Simulation summary

Li₂BaSiS₄ (I4̄2m, no. 121) by time-dependent LDA -> TDDFT principal electron energy-loss peak position 20.0 eV